Calculated properties

r²SCAN predicts that YPt2B2C (I4/mmm) has a rigidity modulus of 89 GPa and a modulus of elasticity of 236 GPa. r²SCAN gives Th<sub>3</sub>Ni<sub>4</sub>Ge<sub>4</sub> (Immm, orthorhombic) an atomic volume of 18.6 Å³/atom. HSE06 gives NaTlCl<sub>2</sub> (R-3m, rhombohedral) a calculated E<sub>gap</sub> of 3.82 eV. r2SCAN, of the electrons alone, at long wavelengths gives Sr2PaP3 (C2/m) a birefringence Δn of 0.280 and a n of 3.147. HSE06 predicts that ScSbTe<sub>3</sub> (Fddd, orthorhombic) has a calculated smallest valence-to-conduction band separation at the same k-point of 1.00 eV, a calculated density of 5.56 g/cm3 and an energy relative to the most stable decomposition products of 32 meV/atom. PBEsol predicts that Ta<sub>2</sub>AuC (P6<sub>3</sub>/mmc, hexagonal) has a calculated density of 16.38 g/cm3, an energy relative to the most stable decomposition products of -6 meV/atom and a DOS(E<sub>F</sub>) of 0.47 per eV per atom. r²SCAN predicts that HfTaCP (R3m) has a net magnetization of 0.00 μB per atom. r²SCAN predicts that Nb4MoGe2P (I4/mcm) has a calculated density of 8.45 g/cm3, an energy relative to the most stable decomposition products of 46 meV/atom, an E<sub>coh</sub> of 5.89 eV per atom and a DOS(E<sub>F</sub>) of 0.51 per eV per atom. r²SCAN gives Pd<sub>2</sub>CuSn (P4/mmm, tetragonal) an atomic volume of 15.3 Å³/atom. r2SCAN+rVV10 gives a (11-20)-oriented surface of AgVO<sub>3</sub> (R3c, rhombohedral) a surface energy γ of 0.90 J/m^2. r2SCAN+rVV10 gives ZnAl<sub>2</sub>SnAs<sub>4</sub> (I-4, tetragonal) (temperature: 300) a maximum directional lattice thermal conductivity at 300 K from the Boltzmann transport equation with r2SCAN of 23.01 W/mK, a Tr(κ<sub>L</sub>)/3 of the isotopically pure material at 300 K (BTE, r2SCAN functional) of 23.01 W/mK, a Γ<sub>4ph</sub>/Γ<sub>total</sub> of heat-carrying phonons at 300 K (r2SCAN, BTE) of 10.5 %, a MFP below which phonons contribute 50% of κ<sub>lat</sub> at 300 K (r²SCAN, BTE) of 307.2 nm, an a-axis lattice thermal conductivity at 300 K (r2SCAN, phonon BTE) of 23.01 W/mK and a κ<sub>ph</sub>(300 K) parallel to b from the Peierls–Boltzmann equation at the r²SCAN level of 23.01 W/mK. phonons alone in r2SCAN, at 300 K predicts that MoP (P-6m2) has an electron mean free path λ at 300 K (r2SCAN, with any SOC correction) of 10.7 nm and a phonon contribution to the electrical resistivity at 300 K of 11.12 micro-ohm cm. r²SCAN gives LaNb<sub>2</sub>B<sub>6</sub> (Immm, orthorhombic) a calculated density of 6.30 g/cm3, an energy relative to the most stable decomposition products of 127 meV/atom, an E<sub>coh</sub> of 6.57 eV per atom and a DOS(E<sub>F</sub>) of 0.33 per eV per atom. r²SCAN gives a (311)-oriented surface of Sc<sub>2</sub>Zr (Cmcm, orthorhombic) a work function φ of 3.49 eV. r²SCAN gives SrCaPt<sub>2</sub>Cd (Pnma, orthorhombic) a formation enthalpy of -0.76 eV per atom. HSE06 gives CaMg5Bi4 (P-3m1) a calculated smallest valence-to-conduction band separation at the same k-point of 0.71 eV. r²SCAN gives a (112)-oriented surface of CaGdTiNbO<sub>7</sub> (Imma, orthorhombic) a surface energy γ of 1.38 J/m^2. a switching path (energies and Berry phases in r2SCAN+U) predicts that BaPb<sub>3</sub>Fe<sub>2</sub>Nb<sub>2</sub>O<sub>12</sub> (Pmn2<sub>1</sub>, orthorhombic) has an ideal switching field of 2.5 MV/cm. perturbation theory (r2SCAN) gives AgBeAuSiTe4 (I-4) (temperature: 600, bands: hse06, carriers: electrons, doping: 19) an optical dielectric constant (AMSET input) of 11.0. r²SCAN predicts that ScBC (P63/mmc) has a rigidity modulus of 225 GPa and a modulus of elasticity of 510 GPa. r2SCAN+rVV10 predicts that Pd3SeS2 (P42/mmc) has a formation enthalpy of -0.40 eV per atom. r²SCAN predicts that Fe<sub>5</sub>Ga (Cmmm, orthorhombic) has an atomic volume of 12.1 Å³/atom. PBEsol gives CaAg5 (F-43m) a rigidity modulus of 28 GPa and a modulus of elasticity of 75 GPa. isotropic Eliashberg theory in r2SCAN predicts that cubic perovskite BaNbO<sub>3</sub> (Pm-3m, cubic) (spin-orbit: if heavy) has a r2SCAN superconducting transition temperature from isotropic Eliashberg theory including any spin-orbit correction of 0.0 K.